Simulation summary

oxygen-vacancy–chlorine complex near the interface of an amorphous Al2O3 film on amorphous SiO2 (1.2 Å deep in a-Al2O3, measured from interface 1) was studied in TASK (remark: one site in one model; a metastable level in HSE06; includes a wider rearrangement of the stack; the same calculation in HSE06 missed its lab check), where its (+1/0) charge transition level above the VBM of amorphous Al2O3 equals 4.15 eV and its (0/-1) charge transition level above the VBM of amorphous Al2O3 equals 3.97 eV.